Simulation summary

When ZrTa₂C₃ in P2/m, monoclinic is calculated with DFT (PBEsol), the D(E) averaged from about 0.4 eV below to about 0.4 eV above E_F is 0.299 states/eV per atom. We ran DFT (PBEsol) on Mo at the Fe position in Ni₃Fe in I4/mmm, tetragonal (1 in 8) (remark: doubtful) and found that its D(E) averaged from about 0.4 eV below to about 0.4 eV above E_F is 1.024 states/eV per atom, its cell spin magnetic moment is 30.11 μB and its maximum site-projected spin moment is 2.789 μB. We ran DFT (PBEsol) on BiTaN₂S in P6̄m2, hexagonal and found that its D(E) averaged from about 0.4 eV below to about 0.4 eV above E_F is 0.153 states/eV per atom. We ran DFT (PBEsol) on TaWMo₂P₄ in Amm2, orthorhombic and found that its D(E) averaged from about 0.4 eV below to about 0.4 eV above E_F is 0.449 states/eV per atom. We ran DFT (r2SCAN) on C substituting for P in BaMn2P2 in I4/mmm (1 in 10) and found that its D(E) averaged from about 0.4 eV below to about 0.4 eV above E_F is 0.533 states/eV per atom, its spin polarization near E_F is -30.36 %, its cell spin magnetic moment is 16.38 μB and its maximum site-projected spin moment is 1.680 μB. We ran DFT (PBE) on B substituting for C in Nb3AlCN3 in Pmm2 (1 in 4) and found that its D(E) averaged from about 0.4 eV below to about 0.4 eV above E_F is 0.344 states/eV per atom. When a neutral Mo vacancy (site 1 of 2) in TaWMo2Se8 in Pmm2 (24-atom cell) is calculated with optB88-vdW, the D(E) averaged from about 0.4 eV below to about 0.4 eV above E_F is 0.295 states/eV per atom. We ran SCAN on CoNi3Si8 in Pmmm and found that its D(E) averaged from about 0.4 eV below to about 0.4 eV above E_F is 0.165 states/eV per atom. We ran PBE+D3(BJ) on Br at the S position (site 6 of 6) in Mo₃VS₆Te₂ in P3m1, trigonal (1 in 18) and found that its D(E) averaged from about 0.4 eV below to about 0.4 eV above E_F is 0.377 states/eV per atom, its spin polarization near E_F is -9.01 %, its cell spin magnetic moment is 2.283 μB and its maximum site-projected spin moment is 0.640 μB. When a neutral vacancy on the S sublattice (6-fold site) in Ti₂OSSe in P6̄m2, hexagonal (30-atom cell) is calculated with DFT-LDA, the D(E) averaged from about 0.4 eV below to about 0.4 eV above E_F is 0.726 states/eV per atom. When a neutral vacancy on the Ru sublattice in RuIrCo in P3m1, trigonal (27-atom cell) is calculated with DFT-LDA, the D(E) averaged from about 0.4 eV below to about 0.4 eV above E_F is 1.325 states/eV per atom, the spin polarization near E_F is -5.00 % and the maximum site-projected spin moment is 0.924 μB. When ordered Ti₂In₀.₅Al₀.₅C in P6̄m2, hexagonal is calculated with AM05, the D(E) averaged from about 0.4 eV below to about 0.4 eV above E_F is 0.377 states/eV per atom. We ran DFT (PBEsol) on an ultrathin sheet of TaSnTe₂Se₂ (remark: doubtful) and found that its D(E) averaged from about 0.4 eV below to about 0.4 eV above E_F is 0.454 states/eV per atom. We ran DFT (PBE) on Zr₃N₂ in C2/m, monoclinic and found that its D(E) averaged from about 0.4 eV below to about 0.4 eV above E_F is 0.528 states/eV per atom. We ran optB88-vdW on Hf₆Co₃NiSi₆ in Cm, monoclinic and found that its D(E) averaged from about 0.4 eV below to about 0.4 eV above E_F is 0.675 states/eV per atom. When TiNbCo₄ in F4̄3m, cubic is calculated with RPBE, the D(E) averaged from about 0.4 eV below to about 0.4 eV above E_F is 1.440 states/eV per atom, the spin polarization near E_F is -11.18 % and the maximum site-projected spin moment is 0.401 μB. We ran DFT (PBEsol) on an ultrathin sheet of Hf₃VSe₈ (remark: doubtful) and found that its D(E) averaged from about 0.4 eV below to about 0.4 eV above E_F is 0.421 states/eV per atom. We ran DFT (PBE) on LiAlNi₄Se₈ in I4̄m2, tetragonal and found that its D(E) averaged from about 0.4 eV below to about 0.4 eV above E_F is 0.617 states/eV per atom. We ran DFT (PBEsol) on Ti₄AlSi₃ in I4/mmm, tetragonal and found that its D(E) averaged from about 0.4 eV below to about 0.4 eV above E_F is 0.629 states/eV per atom. When N substituting for C (site 2 of 4) in NbSi2C3 in R3 (1 in 12) is calculated with DFT (PBE), the D(E) averaged from about 0.4 eV below to about 0.4 eV above E_F is 0.297 states/eV per atom. We ran DFT (PBEsol) on Hf at the W position in ordered W₀.₅Mo₀.₅GeSi in Amm2, orthorhombic (16.7% Hf) and found that its D(E) averaged from about 0.4 eV below to about 0.4 eV above E_F is 0.246 states/eV per atom. When a neutral Pt-on-Al antisite in Mo6PtAl in Pm-3 (32-atom cell) is calculated with DFT (PBEsol), the D(E) averaged from about 0.4 eV below to about 0.4 eV above E_F is 0.744 states/eV per atom. We ran DFT (PBE) on a neutral vacancy on the Si sublattice (next to 4 Si and 4 Zr) in C49 ZrSi₂ (30-atom cell) and found that its D(E) averaged from about 0.4 eV below to about 0.4 eV above E_F is 0.260 states/eV per atom. We ran DFT (PBEsol) on RbW₂O₆ in Fm3̄m, cubic (remark: doubtful) and found that its D(E) averaged from about 0.4 eV below to about 0.4 eV above E_F is 0.133 states/eV per atom. We ran DFT (r2SCAN) on Cl at the N position (next to 3 Hf and 3 Zr) in HfZr₂N₃ in P3̄m1, trigonal (1 in 12) and found that its D(E) averaged from about 0.4 eV below to about 0.4 eV above E_F is 0.320 states/eV per atom. We ran DFT (r2SCAN) on LaCu₂Si₂ in I4/mmm, tetragonal and found that its D(E) averaged from about 0.4 eV below to about 0.4 eV above E_F is 0.264 states/eV per atom. When a neutral vacancy on the Co sublattice in Fe₄Co₃Pd in Im3̄m, cubic (32-atom cell) is calculated with DFT (PBE) (remark: doubtful), the D(E) averaged from about 0.4 eV below to about 0.4 eV above E_F is 0.898 states/eV per atom and the spin polarization near E_F is -65.56 %. When Ti3CN2 in P-3m1 is calculated with DFT (PBE), the D(E) averaged from about 0.4 eV below to about 0.4 eV above E_F is 0.371 states/eV per atom. We ran DFT (r2SCAN) on N substituting for C (site 1 of 3) in HfTa4C5 in R-3m (20% N) and found that its D(E) averaged from about 0.4 eV below to about 0.4 eV above E_F is 0.267 states/eV per atom. We ran DFT (PBEsol) on V₂N₃ in P3̄m1, trigonal and found that its D(E) averaged from about 0.4 eV below to about 0.4 eV above E_F is 0.462 states/eV per atom. We ran DFT (PBEsol) on NbWC₂ in P6̄m2, hexagonal and found that its D(E) averaged from about 0.4 eV below to about 0.4 eV above E_F is 0.338 states/eV per atom. We ran DFT (PBE) on a neutral W-on-Nb antisite in a sheet of NbWS₄ (36-atom cell) and found that its D(E) averaged from about 0.4 eV below to about 0.4 eV above E_F is 0.377 states/eV per atom.